DFT results

When orthorhombic ordered Ti0.75Zr0.25Si (space group Pmmm) ((010) biaxial strain, ε = +1.6%) is calculated with DFT (PBE), the DOS within ~0.2 eV of E_F is 0.544 states/eV per atom. When δ2-MoN (uniaxial strain ∥ [1-100]: +1%) is calculated with RPBE (remark: doubtful: the k-mesh, or the interpolation on it, may be too coarse), the DOS within ~0.2 eV of E_F is 0.478 states/eV per atom and the Fermi velocity averaged over the Fermi surface is 6.783 10⁵ m/s. We ran DFT (PBEsol) on hexagonal TiNbN2 (space group P-6m2) (uniaxial strain ∥ [0001]: +3%) and found that its DOS within ~0.2 eV of E_F is 0.427 states/eV per atom, its Fermi velocity averaged over the Fermi surface is 3.678 10⁵ m/s, its total energy per atom referenced to zero strain is 15.91 meV per atom and its uniaxial stress (+ tensile, − compressive) is 17.32 GPa. We ran DFT (PBE) on cubic GeSb (space group Fm-3m) (at the lattice parameters of SnSb) and found that its DOS within ~0.2 eV of E_F is 0.701 states/eV per atom, its Fermi velocity averaged over the Fermi surface is 12.13 10⁵ m/s, its arithmetic mean of the Voigt and Reuss shear moduli is 17.49 GPa, its modulus of elasticity (Hill average) is 41.20 GPa, its C11 is 56.37 GPa and its C12 is 3.78 GPa. We ran DFT (PBE) on orthorhombic MnCoNi2B2 (space group Fmm2) and found that its DOS within ~0.2 eV of E_F is 0.855 states/eV per atom, its spin polarization near the Fermi level is -0.05 % and its largest single-site spin moment (m_max) is 2.073 Bohr magnetons. We ran WC on RhCu2Al6 (space group P2/m) and found that its DOS within ~0.2 eV of E_F is 0.322 states/eV per atom. We ran DFT (PBEsol) on L10 CoNi and found that its DOS within ~0.2 eV of E_F is 1.107 states/eV per atom, its Fermi velocity averaged over the Fermi surface is 3.356 10⁵ m/s, its spin polarization near the Fermi level is -73.31 %, its arithmetic mean of the Voigt and Reuss shear moduli is 120.3 GPa, its modulus of elasticity (Hill average) is 308.5 GPa and its C11 is 447.9 GPa. In the lab, CoNi (fcc, Fm-3m) shows a shear modulus of 69.6 GPa and a Young's modulus of 183.4 GPa (tensile test). We ran DFT (PBEsol) on rhombohedral ordered GaAs0.2Sb0.8 (space group R3m) ((10-10) biaxial strain, ε = -1%) and found that its DOS within ~0.2 eV of E_F is 0.025 states/eV per atom, its total energy per atom referenced to zero strain is 2.060 meV per atom and its average in-plane stress (tensile positive) is -1.130 GPa.